When the (001) facet of rutile MoO2 (6.7-Å-thick slab) is calculated with DFT (LDA) (remark: doubtful), the minimum nearest-neighbour distance is 1.859 angstrom.

We ran DFT-PBE on the (010) surface of CaF2 [Pnma] (7.3 Å film) and found that its electron affinity χ is 1.41 eV.